First-principles data

In$_4$AlP$_2$Sb$_3$ (Imm2, #44)
functional: DFT (PBEsol)
V/N: 29.5 Å^3/atom

Al$_2$C (P-3m1, #164), Pb incorporated on the Al sublattice (PbAl), site fraction 1/18
functional: r2SCAN meta-GGA
ΔE$_{sub}$: 2.93 eV

HfWRuC (P-6m2, #187), neutral Ru vacancy (VRu) (next to 6 Hf and 6 Ru), calculated in a cell of 32 atoms
functional: r2SCAN meta-GGA
density of states N(E) averaged over approximately E$_F$ ± 0.4 eV: 0.531 states/eV per atom

(100)-oriented SrCo$_2$Ga$_2$ surface (I4/mmm, #139), 8.3 Å thin film
functional: HISS
largest local magnetic moment (spin contribution): 1.873 Bohr magnetons

(110)-oriented Ti$_2$TaNb$_8$ surface (C2/m, #12), 8.6 Å thin film
functional: HSE06 hybrid DFT
remark: doubtful: it includes the strain energy of another functional's geometry
surface energy γ: 2.43 J m⁻²

BaRuCoO$_5$ (C2/c, #15), neutral O vacancy (VO) (site 1 of 3), calculated in a cell of 32 atoms
functional: r2SCAN meta-GGA
remark: doubtful
total spin magnetic moment of the cell: 3.998 Bohr magnetons
largest local magnetic moment (spin contribution): 2.682 Bohr magnetons

ilmenite-type ZnSnO$_3$, W incorporated on the Zn sublattice (WZn), site fraction 1/8
functional: DFT (PBEsol)
ΔE$_{sub}$: 1.90 eV

Sn$_7$Si$_9$ (Cm, #8), neutral Sn vacancy (VSn) (site 5 of 7), calculated in a cell of 48 atoms
functional: DFT (PBEsol)
remark: doubtful: the moment doesn't fit the electron count, so bands are partly filled on this k-mesh
total spin magnetic moment of the cell: 0.500 Bohr magnetons
largest local magnetic moment (spin contribution): 0.051 Bohr magnetons

(110)-oriented FeCo$_3$Ga$_2$ surface (P4/mmm, #123), 6.0 Å thin film
functional: HSE06 hybrid DFT
remark: doubtful
E$_{vac}$ − E$_F$: 4.63 eV

CaPdSeO$_6$ (P312, #149), neutral interstitial H ($\mathrm{H_{i}}$), calculated in a cell of 27 atoms
functional: PBEsol+SOC
total spin magnetic moment of the cell: 0.995 Bohr magnetons
largest local magnetic moment (spin contribution): 0.547 Bohr magnetons
largest single-atom μ$_{orb}$ (magnitude): 0.071 Bohr magnetons

(001)-oriented Ba$_5$P$_4$ surface (Cmce, #64), 12.5 Å thin film
functional: HSE06 hybrid DFT
theoretical E$_g$^dir: 1.403 eV

(101)-oriented Co$_5$BSi$_2$ surface (I4/mcm, #140), 9.6 Å thin film
functional: r2SCAN meta-GGA
density of states N(E) averaged over approximately E$_F$ ± 0.2 eV: 0.494 states/eV per atom
spin polarisation of the electronic states near the Fermi level: -28.18 %
largest local magnetic moment (spin contribution): 1.498 Bohr magnetons